Computed values

Crystal & Space group & System & Method & Result \\
\hline
In₂Al₅P₃As₄ & R3m & uniaxially strained by -4.5% along [0001], zero transverse strain & HSE06 hybrid DFT & computed smallest direct gap 2.237 eV \\
CaRhSn₅ & P4/mmm & - & OFR2 & density of states within about 0.2 eV of the Fermi level 0.344 states/eV per atom \\
Mo3Cu & Pm-3n & - & AM05 & computed band gap 0.0 eV \\
Cd2GeO4 & I-42m & - & MACE-MPA-0 (machine-learned potential) & shear modulus (Hill average) 18.37 GPa; Young's modulus (Hill average) 50.10 GPa; elastic constant C11 102.0 GPa; elastic constant C12 61.32 GPa; elastic constant C13 56.04 GPa; elastic constant C33 55.03 GPa \\